When interstitial W in 4H-SiC in P63mc (4H polytype, charge +3, spin 1/2, about Cs symmetry) is calculated with HSE06, the total carbon spin population is 0.42 electrons, the total silicon spin population is 0.15 electrons and the total tungsten spin population is 0.42 electrons.
When the carbon-germanium pair (CSi–GeSi) in alpha-quartz SiO2 in P3221, No. 154 (charge state +1, total spin 1/2, approximate point group C1) is calculated with DD-PBE0 on HSE06 geometries, the total carbon spin population is 0.00 electrons, the total germanium spin population is 0.00 electrons, the total oxygen spin population is 1.00 electrons and the total silicon spin population is 0.00 electrons.
We ran DD-PBE0 on HSE06 geometries on the carbon-carbon pair (C_Si–C_i) in c-Si (q = -1, S = 1/2, approximately C_2v symmetry) and found that its total carbon spin population is 0.57 electrons and its total silicon spin population is 0.43 electrons.